Simulation summary

Task: estimate the r²SCAN result for a neutral vacant As site in ThCr2Si2-type BaRh2As2 [I4/mmm, #139] (25-atom simulation cell, with respect to the elemental phases) (remark: doubtful: it includes the strain energy of another functional's geometry).
Answer: defect formation energy 2.25 eV

Task: estimate the SevenNet-l3i5+D3(BJ) (machine-learned potential) result for a neutral vacant Te site in Mo2S2SeTe [P3m1, #156] (24-atom simulation cell, with respect to the elemental phases).
Answer: defect formation energy 1.23 eV

Task: estimate the LDA result for a neutral Mo vacancy (site 1 of 4) in Mo4SSe7 [P3m1] (36-atom cell, from the pure elements) (remark: doubtful: it includes the strain energy of another functional's geometry).
Answer: defect formation energy 5.47 eV

Q: What does MACE-MPA-0 (machine-learned potential) give for a neutral vacant Al site (site 1 of 2) in ScAl2InO6 [R3, #146] (40-atom simulation cell, with respect to the elemental phases)?
A: The defect formation energy is 11.11 eV.

Q: What does PET-OMat-S+D3(BJ) (machine-learned potential) give for a neutral S vacancy (site 2 of 5) in HfSn2S5Se [P3m1] (36-atom cell, from the pure elements)?
A: The defect formation energy is 1.89 eV.

Q: What does PET-OMat-S (machine-learned potential) give for a neutral vacant Si site in B20 RhSi (32-atom simulation cell, Si-rich chemical potentials)?
A: The defect formation energy is 1.28 eV.

Task: estimate the PBE result for a neutral Pt interstitial in PtGe2 [Pnnm] (24-atom cell, Pt-rich) (remark: doubtful: it includes the strain energy of another functional's geometry).
Answer: defect formation energy 2.03 eV

Q: What does MACE-MPA-0 (machine-learned potential) give for a neutral Sn-on-Ge antisite (site 1 of 2) in SnGe2SiO8 [Cmm2] (24-atom cell, from the pure elements)?
A: The defect formation energy is 0.42 eV.